Calculated properties

## Pd₂Al (space group Pnma, #62), Ga on the Pd site (Ga_Pd) (site 2 of 2), 1 of 16 replaced
optB88-vdW results
remark: doubtful: it includes the strain energy of another functional's geometry
substitution energy: 0.6 eV

## Al₆Ge₅ (space group R3̄c, #167), Ag on the Ge site (Ag_Ge) (6-fold site), 1 of 20 replaced
r2SCAN+rVV10+SOC results
remark: doubtful: it includes the strain energy of another functional's geometry
substitution energy: 1.2 eV

## RbInAs (space group C2/m), Pb substituting for In, 1 in 12
GGA-PBEsol results
remark: doubtful
substitution energy: 0.8 eV

## M'-yttrium tantalate, Ru on the Ta site (Ru_Ta), 1 of 4 replaced
GAM results
remark: doubtful: it includes the strain energy of another functional's geometry
substitution energy: 7.1 eV

## Nb₄Cu₃ (space group Cmmm, #65), Hf on the Nb site (Hf_Nb) (15-fold site), 1 of 16 replaced
optPBE-vdW results
remark: doubtful: it includes the strain energy of another functional's geometry
substitution energy: -0.4 eV

## MgHg₂Zn₂Se₅ (space group I4̄m2, #119), Cd on the Zn site (Cd_Zn), 1 of 10 replaced
MACE-MPA-0 (machine-learned potential) results
substitution energy: 0.1 eV

## In2GaP3 (space group Pmn21), Ge substituting for Ga, 1 in 4
r2SCAN+D3(BJ)-ATM results
remark: doubtful
substitution energy: 1.6 eV

## TiPtS₂Se₂ (space group Pm, #6), Te on the Se site (Te_Se) (next to 1 Pt and 2 Ti), 1 of 8 replaced
HSE results
remark: doubtful: it includes the strain energy of another functional's geometry
substitution energy: 0.4 eV

## W₃Mo (space group C2/m, #12), Pb on the Mo site (Pb_Mo), 1 of 8 replaced
PET-MAD-S 1.6 (machine-learned potential) results
substitution energy: 3.0 eV

## Sc₃Ni₂In₄ (space group P6̄, #174), Pb on the In site (Pb_In) (11-fold site), 1 of 12 replaced
GGA-PBEsol results
substitution energy: 0.4 eV

## cesium hydrosulfide (space group I4/m, #87), Bi on the S site (Bi_S), 1 of 8 replaced
r²SCAN results
substitution energy: 3.3 eV

## AuCu₂GaTe₄ (space group I4̄2m, #121), Si on the Ga site (Si_Ga), 1 of 4 replaced
HSE results
substitution energy: 0.5 eV

## Au3Cu (space group Pm-3m), Al substituting for Au, 1 in 24
GGA-PBEsol results
substitution energy: -1.0 eV

## Cu2CdSiS3Se (space group Cm), As substituting for S (site 1 of 2), 1 in 12
SOGGA11 results
substitution energy: 1.3 eV

## CuAu-ordered copper indium sulfide, Al on the In site (Al_In), 1 of 8 replaced
GAM results
remark: doubtful: it includes the strain energy of another functional's geometry
substitution energy: -0.2 eV

## rock-salt CdS (space group Fm-3m), Er substituting for Cd, 1 in 16
MACE-MPA-0 (machine-learned potential) results
substitution energy: -3.8 eV

## BaNb4O6 (space group P4/mmm), Sr substituting for Ba, 1 in 4
r²SCAN results
substitution energy: 0.3 eV

## A15 niobium-tin (space group Pm3̄n, #223), Ca on the Nb site (Ca_Nb), 1 of 24 replaced
r²SCAN results
substitution energy: 1.6 eV

## beta-gallium nitride, vanadium on the Ga site, 1 of 16 replaced
r2SCAN+D3(BJ) results
substitution energy: 0.1 eV

## MgSc₂GeO₆ (space group R3, #146), Y on the Sc site (Y_Sc) (site 1 of 2), 1 of 14 replaced
GGA-PBEsol results
remark: doubtful: the cell isn't fully relaxed
substitution energy: 0.3 eV

## Ru₂CoCu₄Al (space group R3m, #160), Sn on the Al site (Sn_Al), 1 of 4 replaced
GGA-PBEsol results
substitution energy: 1.0 eV

## RbSO2H (space group C2/m), N substituting for O (site 2 of 3), 1 in 16
DFT-LDA results
remark: doubtful: it includes the strain energy of another functional's geometry
substitution energy: 4.8 eV

## Hf₂ZrTiSe₈ (space group P2/m, #10), Y on the Hf site (Y_Hf), 1 of 6 replaced
HSE06+D3(BJ) results
remark: doubtful: it includes the strain energy of another functional's geometry
substitution energy: -0.1 eV

## Al₃NP₂ (space group Imm2, #44), Pb on the Al site (Pb_Al) (next to 2 N), 1 of 27 replaced
DFT-LDA results
remark: doubtful: it includes the strain energy of another functional's geometry
substitution energy: 2.6 eV